Simulation summary

TiTaCN (P3m1), at the lattice parameters of TaMoCN / optB88-vdW (remark: doubtful) / average band velocity magnitude at E$_F$: 3.223 10⁵ m/s
ZnPtAg$_2$ (P4/mmm) / DFT-PBE (remark: doubtful) / average band velocity magnitude at E$_F$: 8.057 10⁵ m/s
hexagonal close-packed Pd, -1% (10$\bar{1}$0) biaxial strain / DFT-r2SCAN (remark: doubtful) / average band velocity magnitude at E$_F$: 2.511 10⁵ m/s
FeCoNi (P3m1) / DFT-PBEsol / average band velocity magnitude at E$_F$: 2.407 10⁵ m/s / spin polarization around the Fermi energy: -60.33 % / maximum site-projected spin moment: 2.309 Bohr magnetons
Ru$_2$NbTi (Fm$\bar{3}$m) / DFT-r2SCAN / average band velocity magnitude at E$_F$: 3.532 10⁵ m/s
TiHfGe$_2$ (Amm2), +1% (001) biaxial strain / DFT-PBEsol (remark: doubtful) / average band velocity magnitude at E$_F$: 3.769 10⁵ m/s
Ag$_3$Co (Pmm2), +3% strain applied along the [100] axis / SCAN (remark: doubtful) / average band velocity magnitude at E$_F$: 6.738 10⁵ m/s
rock-salt VN (Fm-3m) / MS2 / average band velocity magnitude at E$_F$: 4.335 10⁵ m/s